formula & space group & case & theory & remark & result \\
\hline
the reaction CCHCHCCHC* → CCHCHC* + CHC* on Al/Ru-terminated RuAl(110) & - & - & RPBE//rev-vdW-DF2 & not checked against measurements & reaction energy with each species adsorbed separately -0.12 eV \\
•N≡Ga3 dangling bond with an added H, near the interface of HfO$_{2}$ on GaN(0001) & - & HfO$_{2}$/GaN interface 2, nitrogen-polar (000$\bar{1}$) orientation of the GaN, 1.2 Å into the GaN & r2SCAN & one site in one model; a lower structure may be missing; not checked against measurements & E$_{b}$(H) at constant q = 0 (vs. free H atom, E$_{b}$ > 0 means bound) 4.61 eV; binding energy of H in the p-type limit (E$_{F}$ at the GaN VBM, free-atom reference, positive if bound) 4.61 eV; H binding energy relative to the gas-phase atom (positive when bound, E$_{F}$ midway between the VBM and CBM of GaN) 3.63 eV; H binding energy relative to the gas-phase atom (positive when bound, electron chemical potential at the GaN CBM) 2.45 eV \\
TaN & P$\bar{6}$m2 & vacancy-assisted Sc migration, replacing tantalum, with a tantalum-site vacancy as its partner & optB86b-vdW on r²SCAN geometries & not checked against measurements; activation energies built on it missed their lab check & barrier to migration parallel to the (001) plane 3.79 eV; E$_{m}$ (3D), upper bound 4.11 eV; highest transition-state energy among the impurity hops, referenced to the ground-state impurity–vacancy complex 2.07 eV \\
decomposition of surface-bound Ni(cyclo-C(CHCH$_{3}$)CHCHCHCH) to adsorbed Ni and adsorbed cyclo-C(CHCH$_{3}$)CHCHCHCH on nickel (111) & - & - & harmonic transition-state theory on r²SCAN+rVV10//rev-vdW-DF2 & the same calculation in rev-vdW-DF2 missed its lab check on barriers; an adsorbate's ring lies on the surface, and has nearly left its metal & base-10 logarithm of the forward reaction rate constant in s⁻¹ at 200 °C 9.2; base-10 logarithm of the forward reaction rate constant in s⁻¹ at 300 °C 9.8; base-10 logarithm of the forward reaction rate constant in s⁻¹ at 400 °C 10.2 \\